Formula; Space group; Method; Convex hull distance ΔE_hull [meV/atom]; Crystal binding energy relative to isolated atoms [eV atom⁻¹]; Density [g/cc]; Formation enthalpy with spin-orbit coupling [eV atom⁻¹]
C16H12N3O4Re; P-1; r²SCAN+rVV10; 202; 5.38; 2.15; -0.235